r²SCAN gives cation-deficient wurtzite Zn0.67Mg0.33O with 2.08% of cation sites vacant to compensate Sc on 4.17% of cation sites (fully relaxed, single Zn29Mg16Sc2O48 SQS) (remark: not checked against measurements) a lattice constant a of 3.277 Å and a lattice constant c of 5.096 Å.